| compound | case | functional | Si-S distance at the transition state (a bond that the reaction forms) [Å] | O-H distance at the transition state (a bond that the reaction forms) [Å] | S-H distance at the transition state (a bond that the reaction breaks) [Å] | Si-O distance at the transition state (a bond that the reaction breaks) [Å] | lower bound on the transition state's imaginary frequency [cm-1] |
|---|---|---|---|---|---|---|---|
| α-cristobalite SiO2(101) with 4.9 single silanols per nm² | etch step (*O)3SiF + H2S(g) → (*O)2SiF(SH) + *OH (H2S breaking the Si-O back bond), 1.63 nm² cell | r2SCAN+rVV10 | 2.43 | 1.10 | 1.78 | 1.79 | 265 |